## cubic CdTe, Cl_{Te}–In_{Cd} pair, charge 0, C3v symmetry
r²SCAN results
mean bond length d_Cl–Cd from the defect Cl to its 3 nearest Cd atoms (64-atom host supercell, 1×1×1 k-mesh): 2.752 Å
net spin magnetic moment: 0 Bohr magnetons